Simulation summary

Within r2SCAN ΔSCF on r2SCAN+rVV10 geometries, a C atom (in CHO2; bonded to H and 2 O) of reacted HCOOH (split into CHO2 (on Y) and H (on O)) on hydroxylated bixbyite Y2O3(111), with 3.1 bridging OH per nm² (coverage 0.52 per nm²) (remark: its lab check passed, but had no case like this; other products may be lower; less sure, as electrons probably drifted into a level that the hole pulls down) is found to have a C 1s binding energy (referenced to the vacuum level of the adsorbate-free surface, calibrated to one measured line) of 292.63 eV.

The Ir_i defect in α-alumina [R-3c] (charge +1, atom: Al with 4 O at 1.76 to 1.97 Å and 1 Ir at 2.20 Å, 2.2 Å from the defect) was studied in HSE06 ΔSCF on r2SCAN geometries (remark: such values missed their lab check, which had only other elements), where its Al 2p core-level shift relative to the perfect crystal equals -0.43 eV.